Sn at the coincidence interface of Ir(111) with O-terminated α-quartz SiO2(0001), one solute atom per 0.83 nm², matched at 13:4 surface cells, rotated by 13.9°, SiO2 strained by -0.4% and -0.4%; r²SCAN (remark: not checked against measurements; an idealized interface, with no sites tried inside the SiO2; the partner has distorted; the fracture surfaces are metastable; the bare oxygen-rich face may have a lower form); fracture-surface segregation energy of a solute in Ir, from a bulk substitutional site to the Ir fracture surface, negative if bound -2.18 eV